First-principles data

Q: What does DFT (r2SCAN) give for tetragonal F7PSr (P4/nmm)?
A: The calculated bandgap energy is 8.29 eV.

Q: What does r2SCAN+rVV10 give for rhombohedral lithium bismuth sulfide (LiBiS2) (R-3m)?
A: The net magnetization is 0.00 μ_B/atom.